{"compound": "1T-MnSe₂", "space_group": "P3̄m1", "method": "r2SCAN+rVV10", "ρ [g/cm3]": 5.643, "mean nearest-neighbour distance [Å]": 2.486, "lattice parameter a [Å]": 3.573, "c [Å]": 5.667, "⟨d⟩ from the Se site to its 3 NNs [Å]": 2.486}
{"compound": "Rb2PbSb2", "space_group": "Ibam", "method": "DFT (r2SCAN)", "ρ [g/cm3]": 4.550, "mean nearest-neighbour distance [Å]": 3.268, "lattice parameter a [Å]": 7.852, "b [Å]": 15.07, "c [Å]": 7.671, "⟨d⟩ from the Rb site to its 8 NNs [Å]": 3.911}